## orthorhombic Ba₃Pt₂Ag₃ [Cmcm]
r²SCAN results
smallest silver–silver separation d_min: 2.72 Å
shortest Pt–Ag bond length: 2.73 Å
shortest Ba–Ag bond length: 3.34 Å
shortest Ba–Pt bond length: 3.34 Å

## tetragonal ScTiRh [P4/nmm]
r²SCAN results
shortest Ti–Rh bond length: 2.67 Å
shortest Sc–Rh bond length: 2.79 Å

## monoclinic MgV₃O₈ [P2₁/c]
r²SCAN+U results
shortest V–O bond length: 1.62 Å
shortest Mg–O bond length: 2.00 Å

## monoclinic Ir₂ZnAl₈ [C2/m]
r²SCAN results
smallest aluminum–aluminum separation d_min: 2.43 Å
shortest Ir–Al bond length: 2.53 Å
shortest Zn–Al bond length: 2.55 Å

## rhombohedral Ac₂BiI₂ [R3̄m]
r²SCAN+rVV10 results
shortest Bi–Ac bond length: 3.34 Å
shortest Ac–I bond length: 3.42 Å

## K3Y3NpSe8 [R-3m]
r²SCAN+rVV10 results
shortest Np–Se bond length: 2.84 Å
shortest Y–Se bond length: 2.87 Å
shortest K–Se bond length: 3.28 Å

## Ca2Au3Al5 [Cmc21]
r²SCAN results
shortest Au–Al bond length: 2.59 Å
shortest Ca–Au bond length: 2.93 Å
shortest Ca–Al bond length: 3.08 Å

## hexagonal Ca₅La [P6̄2m]
r²SCAN results
smallest calcium–calcium separation d_min: 3.83 Å
shortest Ca–La bond length: 3.89 Å

## monoclinic K₆H₂ClF₃ [C2/m]
r²SCAN results
shortest K–F bond length: 2.63 Å
shortest K–H bond length: 2.81 Å
shortest K–Cl bond length: 2.98 Å

## rhombohedral Ba₂InMoO₆ [R3̄m]
r²SCAN+U results
shortest Mo–O bond length: 1.96 Å
shortest In–O bond length: 2.07 Å
shortest Ba–O bond length: 2.85 Å

## tetragonal La₂Pt₃ZnP₄ [P4̄m2]
r²SCAN results
shortest Pt–P bond length: 2.42 Å
shortest Zn–P bond length: 2.51 Å
shortest La–P bond length: 3.19 Å

## cubic perovskite caesium cadmium bromide
r²SCAN+rVV10 results
shortest Cd–Br bond length: 2.75 Å
shortest Cs–Br bond length: 3.88 Å

## Rb2GaPuCl6 [P21/c]
r²SCAN+U results
shortest Pu–Cl bond length: 2.72 Å
shortest Ga–Cl bond length: 2.95 Å
shortest Rb–Cl bond length: 3.30 Å

## Cs2(PF6)F2 [C2/m]
r²SCAN results
shortest P–F bond length: 1.60 Å
smallest fluorine–fluorine separation d_min: 1.97 Å
shortest Cs–F bond length: 2.92 Å

## triclinic KRuHCl₆ [P1̄]
r²SCAN+rVV10 results
shortest H–Cl bond length: 1.56 Å
shortest Ru–Cl bond length: 2.30 Å
shortest K–Cl bond length: 3.33 Å

## monoclinic EuTeO₄ [P2]
r²SCAN results
shortest Te–O bond length: 1.89 Å
shortest Eu–O bond length: 2.36 Å

## orthorhombic Mg₂Pd₂InGa [Pmc2₁]
r²SCAN results
shortest Pd–Ga bond length: 2.57 Å
shortest Mg–Pd bond length: 2.63 Å
shortest Pd–In bond length: 2.78 Å

## orthorhombic CoPt₁₄Cu [Amm2]
r²SCAN results
shortest Co–Pt bond length: 2.70 Å
shortest Pt–Cu bond length: 2.71 Å
smallest platinum–platinum separation d_min: 2.71 Å

## LaCeBr6 [P-6]
r²SCAN+U results
shortest Ce–Br bond length: 3.08 Å
shortest La–Br bond length: 3.09 Å

## LiPbInO4 [Imma]
r²SCAN results
shortest Li–O bond length: 2.13 Å
shortest Pb–O bond length: 2.17 Å
shortest In–O bond length: 2.19 Å

## K2InVBr6 [P-1]
r²SCAN+U+rVV10 results
shortest V–Br bond length: 2.52 Å
shortest In–Br bond length: 3.06 Å
shortest K–Br bond length: 3.31 Å

## orthorhombic Tl₂HfSnS₅ [Cmc2₁]
r²SCAN+rVV10 results
shortest Sn–S bond length: 2.30 Å
shortest Hf–S bond length: 2.34 Å
shortest Tl–S bond length: 3.02 Å

## triclinic InU₃O₁₀ [P1̄]
r²SCAN+U results
shortest U–O bond length: 1.85 Å
shortest In–O bond length: 2.07 Å

## orthorhombic Sr₂AmO₄ [Pbam]
r²SCAN results
shortest Am–O bond length: 2.15 Å
shortest Sr–O bond length: 2.50 Å

## Sc4CuAgAu2 [R-3m]
r²SCAN results
shortest Sc–Cu bond length: 2.83 Å
shortest Sc–Au bond length: 2.87 Å
shortest Sc–Ag bond length: 2.93 Å

## monoclinic Y₃RuRh [P2₁/c]
r²SCAN results
shortest Y–Rh bond length: 2.73 Å
shortest Y–Ru bond length: 2.76 Å

## Sn3Se [Pmm2]
r²SCAN+rVV10 results
shortest Sn–Se bond length: 2.82 Å
smallest tin–tin separation d_min: 2.99 Å

## orthorhombic SrMg₂Zn [Cmcm]
r²SCAN results
shortest Mg–Zn bond length: 2.81 Å
shortest Sr–Zn bond length: 3.26 Å

## TlCrMo2O8 [Pnma]
r²SCAN+U results
shortest Mo–O bond length: 1.72 Å
shortest Cr–O bond length: 1.94 Å
shortest Tl–O bond length: 2.69 Å

## tetragonal Mg₃Ir₅Si₂ [P4/mbm]
r²SCAN results
shortest Ir–Si bond length: 2.32 Å
shortest Mg–Ir bond length: 2.65 Å
shortest Mg–Si bond length: 2.70 Å

## tetragonal BaNi₂Bi₂ [I4/mmm]
r²SCAN results
shortest Ni–Bi bond length: 2.60 Å
shortest Ba–Ni bond length: 3.70 Å

## monoclinic NaBaBS₃ [C2/m]
r²SCAN results
shortest B–S bond length: 1.81 Å
shortest Na–S bond length: 2.75 Å
shortest Ba–S bond length: 3.25 Å